First-principles data

- 2H-lead iodide: r2SCAN+rVV10 exfoliation energy 11.2 meV/Å²